Simulation summary

According to HSE06, Cs1 Rb1 Si1 Te3 (P2/m, no. 10) has a calculated band gap of 1.68 eV.